Crystal	Symmetry	Case	Theory	Remark	Result
Hf3Si3N8	Pm	-	PBEsol	-	theoretical direct gap E_g,dir 2.170 eV
Eu2SeTe	P4/mmm	-	PET-OMat-S (machine-learned potential)	-	lowest optical phonon frequency at Γ (imaginary shown as negative) 48.63 1/cm
corundum-type Ti2O3	-	uniaxial [0001] strain of +1.5%, laterally clamped	rVV10	doubtful	N(E) within ~0.2 eV of E_F 0.485 states/eV per atom
Si2CGe	P-4m2	-	PBEsol	-	N(E) within ~0.2 eV of E_F 0.221 states/eV per atom; avg. Fermi velocity v_F 5.187 10⁵ m/s